Crystal & Space group & System & Method & Remark & Result \\
\hline
Ni2Al3 & P-3m1 & Os migration by the vacancy mechanism, on Ni's site, paired with a vacancy of Ni & r2SCAN & - & Bader charge on Os in the most stable configuration -4.71 e; Os magnetic moment in the lowest-energy configuration 0 μB; relaxation volume in the lowest-energy state 5.7 Å³; minimum Os-Al distance in the ground state 2.44 Å; minimum Os-Ni distance in the ground state 2.77 Å \\
rutile tin dioxide & P4₂/mnm & vacant Sn site (Va_Sn), spin state with total moment 1 μB for defect charge -1 and 2 μB for defect charge -2, metastable form of the defect at charge -1 & HISS & may be a broken-symmetry spin state; one charge is never the lowest (negative U) & mass-weighted atomic displacement between the relaxed -1 and -2 charge states 2.90 amu^½ Å; maximum atomic displacement between charge states -1 and -2 0.16 Å \\
amorphous-phase InGaZnO₄ & - & O atom (bonded to 2 Ga and 1 Zn; 3.28 Å from the defect) at interstitial H (charge -1; as H on metal; nearest metals Zn at 1.6 Å, In at 1.9 Å, Zn at 2.5 Å, Ga at 3.5 Å and Ga at 3.5 Å) & LAK on r2SCAN geometries & such values missed their lab check; a learned potential made the glass; usually not the lowest form at this charge & ¹⁷O QCC (C_Q) 3.19 MHz \\
monoclinic zirconia & - & interstitial N atom (Nᵢ), M_tot = 1 μ_B at q = -2, M_tot = 0 μ_B at q = -3 & DD-r2SCAN & one charge is never the lowest (negative U); such values missed their lab check & ΔE_rel at q = -2, initial geometry q = -3 1.81 eV; mean number of phonons emitted (Huang–Rhys factor) on relaxing in charge state -2 from the charge -3 geometry 63; effective phonon frequency ħΩ for charge state -2 in the -2/-3 configuration coordinate diagram 26 meV; ΔE_rel at q = -3, initial geometry q = -2 1.74 eV; mean number of phonons emitted (Huang–Rhys factor) on relaxing in charge state -3 from the charge -2 geometry 58; effective phonon frequency ħΩ for charge state -3 in the -2/-3 configuration coordinate diagram 27 meV \\
A-lanthanum oxide & - & substitutional Zn on the La site (Zn_La), charge -2, spin 1/2, about Cs symmetry, nucleus: La with 7 O at 2.39 to 2.73 Å, 5.54 Å from the atom with the most spin & PBEsol on HSE06 geometries & this charge is never the stable one & Voronoi atomic spin population ρ 0.004 electrons \\
vitreous Si₄O₅N₂ & - & reaction Si-N + HBr → Si-Br + H-N of one molecule with one Si-N bond, for one 1.75 Å bond chosen to give a low-energy product, with 2 O plus 2 N around the Si under attack and 3 Si around the leaving N, at 88° and 137° to the bond & rev-vdW-DF2 on r2SCAN+rVV10 geometries & not checked against measurements; a learned potential made the glass & energy of the unreacted molecule adjacent to the bond vs. the isolated molecule and guest-free glass -0.20 eV \\
gas-phase formation of Ta(CH₃)₂Cl₃ and Si(CH₃)₄ from Ta(CH₃)₃Cl₂ and SiCl(CH₃)₃ via ligand exchange & - & - & r2SCAN-D4//ωB97X-D3(BJ) & not checked against measurements & 298 K activation enthalpy for the singlet channel measured from the separated-reactant asymptote 166.7 kJ/mol \\
cubic BN (F-43m) with Ge at 1.56% of the B positions and a dopant density of 1.3 × 10²¹ /cm³ & - & periodic neutral impurities, r2SCAN lattice of the undoped host, spin-orbit coupling neglected & LAK on r2SCAN geometries & the same calculation in HSE06 missed its lab check & theoretical change in E_g on adding as many electrons to the undoped host in jellium -0.022 eV; m*_e,opt of the undoped host at matched carrier density with jellium compensation 0.425 m_0; bare plasma frequency ω_p of the dopant-free host with equally many electrons in jellium 2.08 eV \\
aqueous oxidation of the Si-H bond of Si-H on the dimer of a nine-atom cage cut from Si(100) and capped with H (a cluster model of silicon) by ClO⁻ & - & 3 extra explicit H2O, [etchant] = 1 M, multistep oxidation pathway & PBE0-D3(BJ)/SMD//B3LYP-D4 & this method missed its lab check & relative Gibbs energy of the pre-reactive complex (25 °C, separated reactants as zero) 31.1 kJ/mol; ΔG‡(TS1) vs. separated reactants (Si–O formation, 25 °C) 50.6 kJ/mol; ΔG(INT) vs. separated reactants (adduct, 25 °C) 45.3 kJ/mol; relative Gibbs free energy of transition state 2 vs. separated reactants, H–O bond forming, Si–H and O–Cl bonds breaking, at 25 °C 70.2 kJ/mol; G_rel of the product complex (25 °C, reference: infinitely separated reactants) -357.5 kJ/mol \\
gaseous TaCl4(SMe) & - & name: tetrachloro(methanethiolato)tantalum & G0W0@ωB97X-D3(BJ)//ωB97X-D3(BJ) & not checked against measurements & ionization energy of occupied level 1, counted from the highest, degenerate levels grouped 10.0 eV; ionization energy of occupied level 2, counted from the highest, degenerate levels grouped 10.8 eV; ionization energy of occupied level 3, counted from the highest, degenerate levels grouped 11.4 eV; ionization energy of occupied level 4, counted from the highest, degenerate levels grouped 11.7 eV; ionization energy of occupied level 5, counted from the highest, degenerate levels grouped 12.4 eV; ionization energy of occupied level 6, counted from the highest, degenerate levels grouped 12.6 eV \\
HfZrO4 & Pc & Al on Hf's site next to W on Hf's site, polar orthorhombic phase, Hf and Zr in alternate (001) planes, charge 0, spin 1/2, about C1 symmetry, nucleus: Al with 6 O at 1.89 to 2.13 Å, part of the defect, 3.76 Å from the atom with the most spin & HSE06 & the isotropic part lacks core polarization & isotropic hyperfine parameter a for ²⁷Al -0.28 MHz; b(²⁷Al) = (A_∥ − A_iso)/2 0.37 MHz \\
α-cristobalite SiO₂(101) surface with 4.9 single silanol groups/nm² & - & reaction O-GeH3* + H2O → O-GeH2(OH)* + H2 (co-reactant's ligand exchange; following O-H* + Ge2H6 → O-GeH3* + GeH4; the grafted Ge is bonded to one O of the surface; GeH3 = germyl), slab area 1.63 nm² per cell & HSE06-D3(BJ)//r2SCAN+rVV10 with a CCSD(T) cluster correction & r2SCAN+rVV10 missed its lab check on barriers & E_act (adsorbed reactants → TS) 2.20 eV; TS energy relative to isolated reactants 1.52 eV; E_a,rev (from adsorbed products) 2.16 eV \\
N dangling bond (backed by two Si) with added F near the interface of Si₃N₄ on the polar faces of GaN & - & 2.7 Å from the Ga-face GaN (0001) interface (interface 1) into the amorphous Si₃N₄ & HSE06 & one site in one model; the site was built around H, so may be tight; a lower structure may be missing; not checked against measurements & binding energy relative to an isolated F atom (positive if bound) with the Fermi level at the valence band maximum of GaN 1.40 eV \\
a-InZnO (In:Zn = 1:3) & - & O atom (bonded to 2 In and 2 Zn; 3.28 Å from the defect) at an O vacancy holding two H (charge 0; as two H on metals; the missing O was bonded to 4 Zn; nearest metals Zn at 1.7 Å, Zn at 2.0 Å, Zn at 2.5 Å, Zn at 3.1 Å and Zn at 3.4 Å) & LAK on r2SCAN geometries & such values missed their lab check; a learned potential made the glass; includes a lasting rearrangement of the glass; the sign means little, as η is near 1 & ¹⁷O QCC (C_Q) -1.61 MHz \\
hydroxylated monoclinic HfO₂(001) surface (7.6 bridging OH/nm²) & - & F atom (bonded to N; one of 3 alike) of intact adsorbed NF3, adsorbate coverage of 0.95 per nm² & r2SCAN ΔSCF on r2SCAN+rVV10 geometries & not checked against measurements; at best metastable, as a reacted form is lower; less sure, as electrons probably drifted into a level that the hole pulls down & F 1s XPS chemical shift referenced to the F atom bonded to N in the free NF₃ molecule -1.21 eV; final-state effect on the F 1s core-electron binding energy shift from F bonded to N in gaseous NF₃ -1.83 eV \\
a-In–Ga–Zn–O with cation ratio In:Ga:Zn = 4:1:1 & - & O atom (bonded to 4 In; 3.93 Å from the defect) at an O vacancy holding two H (charge 0; as two H on metals; the missing O was bonded to 4 In; nearest metals In at 2.1 Å, In at 2.2 Å, In at 2.3 Å, In at 2.4 Å and Ga at 3.2 Å) & HSE06 on r2SCAN geometries & such values missed their lab check; a learned potential made the glass; the sign means little, as η is near 1 & ¹⁷O QCC (C_Q) -2.09 MHz \\
B1 magnesium oxide & - & vacancy–Li defect pair (Va_Mg–Li_Mg), charge -1, spin 1, about C2v symmetry, nucleus: O with 6 Mg at 2.09 to 2.15 Å, 2.89 Å from the atom with the most spin, mean of 2 alike & PBEsol on HSE06 geometries & - & ¹⁷O isotropic hyperfine coupling constant -1.28 MHz; electron–nuclear dipolar coupling constant T for ¹⁷O (A∥ = A_iso + 2T) -4.07 MHz; e²qQ/h for ¹⁷O -0.84 MHz; Voronoi atomic spin population ρ 0.051 electrons \\
GaN(0001)–Al₂O₃ interface structure & - & O atom (bonded to 3 Al at 1.73 to 1.90 Å; 4.3 Å from the defect's centre; 2.9 Å into the amorphous Al2O3 from the interface at the Ga face (0001) of GaN) at interstitial H (charge -1; 3.3 Å into the amorphous Al2O3 from the interface at the Ga face (0001) of GaN) in a stack & PBEsol ΔSCF on HSE06 geometries & atoms' shifts narrowly missed their lab check; one small model of the interface; the glass has partly ordered; includes a wider rearrangement of the stack & O 1s core-level shift with respect to the mean binding energy in the interior of a-Al₂O₃ without the defect -0.70 eV; O 1s ΔBE (initial-state part, ref. mean BE inside a-Al₂O₃ without the defect) -0.69 eV; O 1s binding energy shift arising from final-state effects, relative to the average line inside the amorphous Al₂O₃ in the absence of the defect -0.01 eV \\
thermal HfSi ALD on Si-terminated HfSi(210) (b < c < a) using a HfF₄/SiH₃CH₃ pulse sequence & - & doses: 10 Pa for 2 s then 100 Pa for 10 s, with 5 s purges & a mean-field microkinetic model on r2SCAN+rVV10//rev-vdW-DF2 (worse than guessing on published processes) & this model missed its lab check; saturation is unsure, as dense layers rebuild the surface; no growth of HfSi, with solid SiC favoured; that may be false, as this functional puts deposition too far uphill & net growth per cycle (GPC) of Hf at 100 °C 0.00 atoms/nm²; net growth per cycle (GPC) of Si at 100 °C 0.00 atoms/nm²; net growth per cycle (GPC) of Hf at 200 °C 0.00 atoms/nm²; net growth per cycle (GPC) of Si at 200 °C 0.00 atoms/nm²; net growth per cycle (GPC) of Hf at 300 °C 0.00 atoms/nm²; net growth per cycle (GPC) of Si at 300 °C 0.00 atoms/nm² \\
uncovered (110) face of tantalum & - & C atom (in C4H12NSi; bonded to 3 H and Si, and to Ta of the surface) of reacted SiMe2(NMe2)2 (split into C4H12NSi (on Ta), C2H5N (on Ta) and H (on Ta)), adsorbate coverage of 0.81 per nm² & r2SCAN on r2SCAN+rVV10 geometries & other products may be lower & Bader charge on C in the ground state -0.71 e; Bader charge of C with the core hole (hole charge included) -1.41 e; number of electrons gained by the adsorbate on core-hole formation from Bader analysis, which overestimates the charge transfer 0.63 \\
ligand exchange reaction [V(H₂O)₆]³⁺ + C₂H₃O₂⁻ → [V(C₂H₄O₂)(OH)(H₂O)₄]²⁺ + H₂O in water & - & ligand, in any protonation state: acetate & r2SCAN-D4/SMD//B3LYP-D4 with no outer waters & the same calculation in ωB97M-V/SMD missed its lab check; the method's mean absolute error on like measurements is 10.1 log units & log K for binding at 25 °C 17.2 \\
Si₃H₈(ad) → SiH₃SiHSiH₃(ad) + H(ad) on Ni/Si-terminated NiSi(111) precovered with CO at 8.6 × 10¹⁴ cm⁻² & - & cell cross-section 1.16 nm^2 & optB88-vdW//rev-vdW-DF2 & the same calculation in rev-vdW-DF2 missed its lab check on clean surfaces' barriers; the surface itself rearranges; the barrier may be too high, as the path starts above the reactants' lowest state; the layer rearranges into a higher form than its reference, and a lower one may exist & intrinsic activation energy of the surface step, from the adsorbed reactant 1.85 eV \\
α-PbO₂-type (TiO₂)_16 cell with Sc occupying 1 and P occupying 1 of the Ti positions & - & lowest-energy configuration found, zero stress & LDA & the same calculation in r2SCAN+rVV10 missed its lab check; these methods wrongly put other TiO2 phases below rutile; the α-PbO2-type cell's phonons weren't tested & E_rel (rutile reference) -17.5 meV per formula unit \\
amorphous SiO_x (x = 1.75) in a supercell of composition Si₄₀O₇₀ & - & reaction Si-Si + NH3 → Si-NH2 + H-Si of one molecule with one Si-Si bond, one scissile bond of 2.37 Å chosen for a low-energy transition state, 2 O and 2 Si around the attacked Si, 3 O and 1 Si around the leaving Si at 103°, 112° and 117° to the scissile bond & PBE0-D3(BJ) on r2SCAN+rVV10 geometries & not checked against measurements; the glass is a bond-switching model & energy of the unreacted molecule adjacent to the bond vs. the isolated molecule and guest-free glass -0.45 eV \\
C-on-O substitutional defect near the amorphous Al₂O₃/amorphous InGaZn₄O₇ heterointerface & - & 6.6 Å into the a-InGaZn₄O₇ from interface 1 & TASK & one site in one model; a nearby site is lower; a lower state of another sort isn't counted; includes a wider rearrangement of the stack; an unsure charge correction; the same calculation in HSE06 missed its lab check & defect level (+6/+4) above E_V of a-InGaZn₄O₇ 1.02 eV \\
a-GaZnO (Ga:Zn = 2:1) & - & Ga atom (bonded to 4 O; 3.65 Å from the defect) at an O vacancy (charge 0; the missing O was bonded to 2 Ga and 1 Zn; nearest metals Ga at 1.4 Å, Ga at 1.6 Å, Zn at 2.4 Å, Ga at 3.1 Å and Ga at 3.3 Å) & HSE06 on r2SCAN geometries & such values missed their lab check; a learned potential made the glass & ⁷¹Ga NMR quadrupolar coupling parameter C_Q 14.4 MHz \\
bixbyite indium oxide & Ia-3 & Zn–N defect pair (Zn_In–N_O), charge -1, spin 1/2, on the In site with 6 O at a mean 2.19 Å, about C1 symmetry, nucleus: In with 1 N at 2.11 Å and 5 O at 2.20 to 2.23 Å, 2.11 Å from the atom with the most spin & DD-PBE0 on HSE06 geometries & the isotropic part lacks core polarization & A_iso(¹¹⁵In) -219 MHz; b(¹¹⁵In) (A∥ = a + 2b) -2.74 MHz \\
wurtzite zinc oxide & P6₃mc & vacancy–Ag defect pair (Va_O–Ag_Zn), M_tot = 0 μ_B at q = +1, M_tot = 1 μ_B at q = 0 & DD-r2SCAN & one charge is never the lowest (negative U); such values missed their lab check & E_opt (vertical), electron photoionization to the conduction band from charge 0 2.24 eV; E_em^vert (h⁺ capture, initial q = 0) 1.11 eV \\
the product complex of the gas-phase ligand exchange InF3 + In(CH3)3 → In(CH3)F2 + In(CH3)2F & - & singlet & ωB97X-D3(BJ) & - & ΔS with respect to the free reactants at 298 K and 1 bar -166.4 J/(mol K); internuclear distance R(F–In) of the additional bond between the two reactant fragments 2.19 Å; Mayer bond index of the additional F–In bond joining the two reactants 0.32; sum of Hirshfeld charges on the atoms of the first reactant -0.28 e \\
amorphous In-Zn oxide (In:Zn = 1:2) & - & In atom (with a share of the trapped electrons; neighbours O at 2.07, 2.08 and 2.32 Å; nearest metal In at 2.79 Å; 3.04 Å from the defect) at interstitial H (charge -1; as a hydroxyl; nearest metals Zn at 2.3 Å, Zn at 2.4 Å, In at 2.8 Å, Zn at 3.0 Å and In at 3.0 Å) & r2SCAN ΔSCF & not checked against measurements; a learned potential made the glass; it may ionize in a larger cell; metals trap two of the electrons, and in HSE06 such forms are almost never as stable as charge +1; without the cell's charged background, about 0.2 eV higher per unit of positive charge & In 3d core-level shift (CLS) from the mean In binding energy in the pristine film -0.24 eV \\
wurtzite GaN & P63mc & Ge on Ga's site next to Mn on Ga's site, in its lowest form at each charge & HSE06 & not checked against measurements & algebraically smallest eigenvalue of P_ij, the elastic dipole tensor, in the +1 charge state with E_F at the valence-band edge (positive if the crystal expands) -5.4 eV; second-largest principal value of the elastic dipole tensor P_ij at q = +1 with the Fermi level at the valence band edge (positive sign for expansion) 3.0 eV; highest principal component of the elastic dipole tensor, P_max (charge state +1, Fermi level at the valence band maximum, positive for expansion of the host) 4.3 eV \\
MgZn₇Se₈ & F-43m & substitutional Gd on the Mg site (Gd_Mg), ordered phase of the alloy & r2SCAN with HSE06 band edges + a hydrogenic model with r2SCAN's band mass & the host's gap may be too narrow; this method missed its lab check; 4f levels left out & transition level ε(+/0) measured from the VBM 2.47 eV; transition level ε(+/0) measured down from the CBM 0.02 eV \\